gaseous Y(MeCp), name: (methylcyclopentadienyl)yttrium
functional: ωB97M-V//ωB97X-D3(BJ)
remark: a ground state's spin is unsure
Y(5s) character of the hole left by vertical ionisation: 84 %
Y(4d) character of the hole left by vertical ionisation: 8 %
weight of the vertical-ionisation hole orbital outside the span of the occupied free-atom shells: 7 %
root-mean-square orbital radius r_rms of the electron removed by vertical ionization: 2.2 Å